DFT results

a-GaZnO (Ga:Zn = 5:1), Ga atom (with a share of the trapped electrons; neighbours O at 1.92, 1.93 and 1.96 Å; nearest metal Ga at 2.39 Å; 3.39 Å from the defect) at interstitial H (charge -1; as a hydroxyl; nearest metals Ga at 2.5 Å, Ga at 2.5 Å, Ga at 2.5 Å, Zn at 2.6 Å and Ga at 3.2 Å) / r2SCAN (remark: not checked against measurements; a learned potential made the glass; metals trap two of the electrons; without the cell's charged background, about 0.2 eV higher per unit of positive charge; with the core hole its sign may differ) / Ga 1s XPS binding energy shift (initial-state approximation) referenced to the mean of all Ga sites in the defect-free film: 0.20 eV / Ga 1s binding energy shift in the initial-state approximation, relative to the same atom without the defect: -0.42 eV